According to r2SCAN, a neutral Ta vacancy in TaNbN2 [P-3m1] (36-atom cell, from the pure elements) has a formation enthalpy of 2.46 eV. According to r2SCAN, a Ga-on-Si substitution (GaSi) (site 7 of 12) in SnSi6 [R3m] (with 8.33% gallium) has a unit cell dimension a of 3.952 Å, a c lattice constant of 69.16 Å, an average bond length at the dopant site (4 nearest neighbors) of 2.439 Å and a relative change in volume per atom of 1.017 %. According to r2SCAN, a neutral Zr interstitial (Zr_i) in ScZr4 [C2/m] (30-site supercell, μ_Sc at the Sc-rich limit) has a formation enthalpy of 2.44 eV. At the LDA level, the (1 0 0) face of Pb2SnSSe2 [Imm2] (8.5 Å slab) shows an E_vac − E_CBM of 3.85 eV. At the LDA level, Se substituting for P in CuPS [Pnma] (1 in 8) (remark: doubtful: it includes the strain energy of another functional's geometry) shows a substitution energy of 1.03 eV. According to LDA, a Si-on-Ti substitution (SiTi) in alpha-TiCr2 (on 1 of 8 sublattice sites) (remark: doubtful: it includes the strain energy of another functional's geometry) has a substitution energy of -0.04 eV. At the r²SCAN+SOC level, Nb4Ru [P-1] shows a density of states within about 0.4 eV of the Fermi energy of 0.741 states/eV per atom. At the r2SCAN level, an Au-on-Rh substitution (AuRh) (next to 8 Mg and 4 Rh) in Mg2WRh3 [P4/mmm] (on 1 of 12 sublattice sites) shows a unit cell dimension a of 2.916 Å, a c lattice constant of 10.50 Å, an average bond length at the dopant site (12 nearest neighbors) of 2.781 Å and a relative change in volume per atom of 1.304 %. According to SCAN+rVV10, a neutral vacant Te site (VTe) (next to 1 Be) in BeCd2HgTe4 [Pmm2] (32-atom host supercell, chemical potentials taken from the elemental phases) (remark: doubtful: it includes the strain energy of another functional's geometry) has a formation enthalpy of 1.88 eV. According to BLYP, a W-on-vanadium substitution (W_V) (site 1 of 2) in CaV3Sb4 [Fmmm] (on 1 of 12 sublattice sites) has a density of states within about 0.4 eV of the Fermi energy of 0.847 states/eV per atom. At the PBEsol+SOC level, Zn substituting for Si in β-Si3N4 [P63/m] (1 in 12) (remark: doubtful) shows a total magnetic moment per cell of 0.288 μ_B, a highest spin magnetic moment among all atomic sites of 0.105 μ_B and a largest orbital moment magnitude on any atom of 0.001 μ_B. At the r2SCAN level, FePt4Ni3 [I4/mmm] shows a V/N of 13.3 Å^3/atom.